a-In-Ga-O (cation ratio In:Ga = 1:5), Ga atom (neighbours O at 1.83, 1.85, 1.86 and 1.93 Å; nearest metal In at 3.00 Å; 4.41 Å from the defect) at an O vacancy holding two H (charge +1; as H2; the missing O was bonded to 3 Ga; nearest metals Ga at 2.2 Å, Ga at 2.2 Å, Ga at 2.5 Å, In at 3.5 Å and Ga at 3.7 Å) by HSE06 on r2SCAN geometries (remark: a learned potential made the glass; it may ionize in a larger cell; this form is never the stable one in HSE06) => net s spin on the atom (in its PAW sphere) 0.008 electrons, net p spin on the atom (in its PAW sphere) 0.005 electrons, net d spin on the atom (in its PAW sphere) 0.001 electrons
interstitial oxygen in amorphous indium gallium oxide (In:Ga = 1:2), charge -1, with O bonded to Ga at 1.98 Å, Ga at 1.98 Å by r2SCAN (remark: a learned potential made the glass) => Bader charge of that O -0.85 e